LDA on r2SCAN+rVV10 geometries run on free-standing ZrO2 slab (parent phase: polar orthorhombic Pca21, orientation: (111), cation layers: 6), polar direction c, 1×2 lateral cell, positive face capped with 2 OH⁻ and negative face with 2 H⁺, 2 Al atoms on the Zr sublattice and 1 vacant O site per 92 Å² cell, dopants confined to the outermost cation layer of the positive-polarity face (remark: not checked against measurements; includes a lasting rearrangement of the host) finished: solution energy (taking up corundum and giving off monoclinic ZrO2) = 0.455 eV per Al
r2SCAN meta-GGA run on amorphous ternary oxide containing indium and zinc in a mole ratio of 2 to 1, In atom (bonded to 5 O; 2.66 Å from the defect) at interstitial H (charge +1; as a hydroxyl; nearest metals In at 2.6 Å, Zn at 2.6 Å, In at 2.7 Å, In at 2.7 Å and In at 3.0 Å) (remark: not checked against measurements; a learned potential made the glass; includes a lasting rearrangement of the glass; without the cell's charged background, about 0.2 eV higher per unit of positive charge; with the core hole its sign may differ) finished: initial-state In 1s binding-energy shift (relative to its element's mean in the defect-free film) = 0.17 eV, initial-state In 1s binding-energy shift (relative to the same atom without the defect) = -0.20 eV
r2SCAN meta-GGA run on Ca+Sn co-substituted rocksalt AlN (cation-site fractions: 16.7% Ca, 16.7% Sn), zero stress, one Al32Ca8Sn8N48 special quasirandom structure (SQS) (remark: the same calculation in r2SCAN+rVV10 missed its lab check) finished: energy relative to the wurtzite phase = 372.3 meV per formula unit
r2SCAN+rVV10 run on hydroxylated bixbyite In2O3(111), with 3.4 bridging OH per nm², reaction O-InMe2* + H2O2 → O-InMe(OMe)* + H2O (oxidant's insertion; following O-H* + InMe3 → O-InMe2* + CH4; the grafted In is bonded to one O and one OH of the surface), 1.78 nm² cell (remark: not checked against measurements; a higher saddle may lie on the way; a lower path may exist; other bonds change too; the barrier may be largely the molecule's release from another site) finished: activation barrier (from the adsorbed state) = 1.27 eV, transition-state energy (relative to the separated reactants) = -0.22 eV, reverse barrier (from an intermediate) = 3.68 eV
rev-vdW-DF2 run on Al(CH3)3(ads) → Al(CH3)2(ads) + CH3(ads) on Al3Ti(110) (Al termination, Cl precoverage 10.0 nm⁻²), 1.4 nm² surface supercell (remark: this method puts whole depositions too far uphill; the surface itself rearranges; the layer rearranges into a lower form than its reference; an adsorbed state may be short-lived; the layer has a lower arrangement that the search missed; may include a further rebuilding of the surface) finished: reaction energy (each species adsorbed separately) = 0.07 eV
r2SCAN on r2SCAN+rVV10 geometries run on clean Cu2O(111), surface Cu atom (bonded to O; 2.8 Å below the adsorbate-free surface's top heavy atom) beside reacted Si2Cl6 (split into Cl4Si2 (on Cu and O) and 2 × Cl (on Cu)), coverage = 0.81/nm2 (remark: another termination may be more stable; the surface is metastable, as it has a lower form; other products may be lower; less sure, as electrons probably drifted into a level that the hole pulls down) finished: Bader charge of Cu (with the core hole, counting its charge) = 0.77 e
harmonic transition-state theory on optB88-vdW//rev-vdW-DF2 run on reaction Ir(EtCp)(chd)* → Ir(EtCp)* + chd* on Ir(111) precovered with 5.0 O per nm², 1.61 nm² cell, chd: 1,3-cyclohexadiene (remark: the same calculation in rev-vdW-DF2 missed its lab check on clean surfaces' barriers; the path may rise further; any barrier to entering the layer is left out; only an estimate, as no saddle converged; may be too fast, as any rise to the separated fragments isn't counted) finished: log10 of the reaction probability per collision from the gas (300 °C, if the layer doesn't block it) = 0.0
HSE06 hybrid DFT run on MgZn7Se8 (F-43m), Sn at the Se position, ordered alloy, 16e Wyckoff site, 4-fold Zn coordination, average bond length 2.47 Å, chemical potentials of the pure elements (remark: not checked against measurements) finished: formation energy with Fermi level in mid gap = 4.34 eV, most stable charge with Fermi level in mid gap = 0.00 e, formation energy with Fermi level at valence band top (charge +4) = 1.65 eV, formation energy with Fermi level at valence band top (charge +1) = 3.10 eV, formation energy with Fermi level at valence band top (charge 0) = 4.34 eV, formation energy with Fermi level at valence band top (charge -1) = 6.03 eV
rev-vdW-DF2 run on Ge_Ti in Ti5Si3(0001) (Si/Ti-terminated, site depth 3.8 Å) finished: height of Ge above the clean surface's top atoms = -3.81 Å, displacement of Ge from the lattice site = 0.04 Å, distance from Ge to the nearest Ti = 2.51 Å, distance from Ge to the nearest Si = 2.65 Å, Bader charge of Ge = -0.41 e, largest displacement of a host atom = 0.09 Å
LAK on r2SCAN geometries run on amorphous InGaZnO4 with a low mass density of 5.53 g cm⁻³, O atom (bonded to 1 In, 1 Ga and 2 Zn; 3.93 Å from the defect) at interstitial H (charge +1; as a hydroxyl; nearest metals In at 2.5 Å, In at 2.6 Å, Ga at 2.9 Å, In at 3.2 Å and In at 3.5 Å) (remark: such values missed their lab check; a learned potential made the glass) finished: quadrupole coupling C_Q of ¹⁷O = 2.35 MHz
HSE06 + transition-state theory with a kT/h prefactor run on oxygen vacancy near the a-La2O3/a-SiO2 interface, 1.2 Å into the amorphous SiO2 from interface 1, total charge +1, reaction: Si-H-Si → Si-Si + H on a nearby anion (remark: one path at one site in one model; not checked against measurements) finished: log10 of the zero-point-corrected forward rate per second (at 125 °C) = -11.8, log10 of the zero-point-corrected forward rate per second (at 400 °C) = -1.5
HSE06-D3(BJ)//r2SCAN+rVV10 run on bare AlN(10-10), etch step NF3(g) → 3 F (each on 1 Al) + N (on 1 Al and 1 N), with the surface's Al-N formed, and Al-N, Al-N and Al-N parted (NF3 breaking its N-F bond), 0.93 nm² cell (remark: not checked against measurements; crowded by its periodic images) finished: adsorption energy before reaction (negative if bound) = -0.47 eV, reaction energy (from the separated reactants to the product) = -10.34 eV
r2SCAN meta-GGA run on amorphous oxide with a metal composition of In:Ga:Zn = 1:2:1, Ga atom (bonded to 5 O at 1.83 to 2.28 Å), defect-free quenched configuration #7 (remark: such values missed their lab check; a learned potential made the glass) finished: quadrupole coupling C_Q of ⁷¹Ga = 16.1 MHz, field-gradient asymmetry η = 0.85
r2SCAN+rVV10 run on NH/TiN(111) (1 ML, bulk-continuation N sites), Al atom (bonded to 3 Cl, and to N of the surface) of intact adsorbed AlCl3, coverage = 1.08/nm2 (remark: an idealized termination; a bond of the surface opens) finished: shortest bond length Al-Cl = 2.17 Å, longest bond length Al-Cl = 2.18 Å, bond length Al-N (to the surface) = 1.86 Å, height above the adsorbate-free surface's top heavy atom = 1.9 Å
PBEsol on HSE06 geometries run on quartz-type GeO2, pair made of Si at the Ge position and Y at the Ge position, charge 0, spin 1/2, about C1 symmetry, nucleus: Si with 4 O at 1.58 to 1.64 Å, part of the defect, 3.66 Å from the atom with the most spin (remark: a lower, rearranged state exists; the isotropic part lacks core polarization) finished: isotropic ²⁹Si hyperfine coupling a = 1.87 MHz, axial ²⁹Si hyperfine coupling b (A∥ = a + 2b) = -0.26 MHz
HSE06 hybrid DFT run on corundum (Al2O3), interstitial Au atom, charge 0, spin 1/2, about C1 symmetry, nucleus: Au with 3 O at 2.13 to 2.23 Å and 4 Al at 2.28 to 2.41 Å, part of the defect and with the most spin (remark: transition-metal guests' couplings missed their lab check; this charge is never the stable one) finished: principal ¹⁹⁷Au hyperfine value (smallest in size) = 1856 MHz, principal ¹⁹⁷Au hyperfine value (middle in size) = 1858 MHz, principal ¹⁹⁷Au hyperfine value (largest in size) = 1864 MHz, core-polarization part of the isotropic ¹⁹⁷Au hyperfine coupling = 10.7 MHz